First-principles data

orthorhombic BaNi2Cu2Au2ZnSn2 (Imm2, orthorhombic)
functional: r²SCAN
E_f: -0.33 eV atom⁻¹

trigonal Li2Ca2NdYF12 (P3, trigonal)
functional: r²SCAN0
E_f: -4.18 eV atom⁻¹

tetragonal AgSiTe2 (P43212, tetragonal)
functional: r²SCAN+rVV10
E_f: -0.10 eV atom⁻¹

tetragonal Ba4Sm4Zn2Ni2Mn2Fe2O21 (P-4m2, tetragonal)
functional: HSE06
remark: 4f levels left out
calculated minimum direct energy gap: 1.95 eV

FePd5As (P4/mmm)
functional: r²SCAN
net magnetic moment μ: 0.00 μB/atom

orthorhombic Fe13Ni3 (Amm2, orthorhombic)
functional: r²SCAN+DMFT at 600 K with a fixed double counting
magnetic-ion share of the DMFT DOS at the gap edge where that share is smaller (0 if gapless or if a wide band sets the gap): 0.00 %
mean persistent Fe moment (DMFT): 1.87 μ_B

cubic Gd3RuO6 (Ia-3, cubic)
functional: r²SCAN
remark: the magnetic order is undecided
largest atom-resolved magnetic moment: 6.84 μ_B
saturation magnetization: 0.48 T
energy of the lowest non-ferromagnetic order relative to the ferromagnetic state: -6 meV per magnetic atom

Ag2Zn3SiAs4 (P1)
functional: r²SCAN+rVV10
net magnetic moment μ: 0.00 μB/atom

Ba2Sr5Ta4V2O21 (R32)
functional: r²SCAN
density: 7.00 g/cm³
energy relative to the most stable decomposition products: 35 meV atom⁻¹
cohesive energy per atom: 6.57 eV atom⁻¹
DOS at EF: 0.07 per eV per atom

In9B (P21/m)
functional: r²SCAN
net magnetic moment μ: 0.00 μB/atom

Ti2Mn2H (P4/mmm)
functional: r²SCAN
largest atom-resolved magnetic moment: 2.99 μ_B
saturation magnetization: 0.00 T
abs(P(EF)): 0.00 %

orthorhombic Ge2Si3Se5 (Immm, orthorhombic)
functional: r²SCAN+rVV10
net magnetic moment μ: 0.00 μB/atom